1. the reaction Mo(CH2CHCH2)4(g) + 8 O3(g) → Mo(s) + 12 CO2(g) + 10 H2(g): rev-vdW-DF2 (remark: this method missed its lab check, putting depositions too far uphill) electronic energy change of the reaction, ΔE -58.34 eV, reaction free energy at 200 °C with each gas at 1 bar -67.73 eV, reaction free energy at 300 °C with each gas at 1 bar -69.38 eV, reaction free energy at 400 °C with each gas at 1 bar -71.05 eV
2. the reaction Ru(acac)3(g) + 8 O3(g) → Ru(s) + 15 CO2(g) + 21/2 H2(g), acac: acetylacetonate: RPBE//rev-vdW-DF2 (remark: this method missed its lab check, putting depositions too far uphill) electronic energy change of the reaction, ΔE -58.19 eV, reaction free energy at 200 °C with each gas at 1 bar -69.92 eV, reaction free energy at 300 °C with each gas at 1 bar -72.00 eV, reaction free energy at 400 °C with each gas at 1 bar -74.10 eV